free-standing (100) slab of tetragonal (P42/nmc) Hf0.5Zr0.5O2 with 8 cation layers, indexing cell 3.6 × 3.6 × 5.2 Å, alternate-plane Hf/Zr order, substitution per face: 3 NH for O per 37 Å²
functional: r2SCAN+rVV10
remark: not checked against measurements; it may have no barrier to the lower form; only metastable
average bond length d_avg in cation layer 1 from the surface (mean of both sides of the slab): 2.147 Å
average bond length d_avg in cation layer 2 from the surface (mean of both sides of the slab): 2.164 Å
average bond length d_avg in cation layer 3 from the surface (mean of both sides of the slab): 2.174 Å
average bond length d_avg in cation layer 4 from the surface (mean of both sides of the slab): 2.150 Å

a free-standing (101) film of 4 cation layers cut from polar orthorhombic (Pca21) HfO2, polar axis c, bare
functional: r2SCAN+rVV10
remark: not checked against measurements
⟨d_bond⟩ in cation layer 1 from the P+ face: 2.059 Å
⟨d_bond⟩ in cation layer 2 from the P+ face: 2.120 Å
⟨d_bond⟩ in cation layer 3 from the P+ face: 2.110 Å
⟨d_bond⟩ in cation layer 4 from the P+ face: 2.057 Å

polar o-phase (Pca21) ZrO2 (111) film with 5 layers of metal ions and vacuum on both sides, polarization along c, H2O adsorbed on both sides, 6 per side per 46 Å² surface cell
functional: r2SCAN+rVV10
remark: not checked against measurements
⟨d_bond⟩ in cation layer 1 from the P+ face: 2.135 Å
⟨d_bond⟩ in cation layer 2 from the P+ face: 2.138 Å
⟨d_bond⟩ in cation layer 3 from the P+ face: 2.138 Å
⟨d_bond⟩ in cation layer 4 from the P+ face: 2.137 Å
⟨d_bond⟩ in cation layer 5 from the P+ face: 2.143 Å

freestanding rutile-type TiO2 (P42/mnm) nanosheet with (001) faces and a thickness of 10 cation layers, 2×2 supercell, 4 H2O adsorbed on each surface per 84 Å² cell
functional: r2SCAN+rVV10
remark: not checked against measurements
average bond length d_avg in cation layer 1 from the surface (mean of both sides of the slab): 1.875 Å
average bond length d_avg in cation layer 2 from the surface (mean of both sides of the slab): 1.934 Å
average bond length d_avg in cation layer 3 from the surface (mean of both sides of the slab): 1.942 Å
average bond length d_avg in cation layer 4 from the surface (mean of both sides of the slab): 1.948 Å
average bond length d_avg in cation layer 5 from the surface (mean of both sides of the slab): 1.948 Å

(11-20) slab in vacuum with 6 cation layers cleaved from bulk wurtzite ZnO (space group P6_3mc), clean surface
functional: r2SCAN+rVV10
remark: not checked against measurements
average bond length d_avg in cation layer 1 from the surface (mean of both sides of the slab): 1.889 Å
average bond length d_avg in cation layer 2 from the surface (mean of both sides of the slab): 1.966 Å
average bond length d_avg in cation layer 3 from the surface (mean of both sides of the slab): 1.973 Å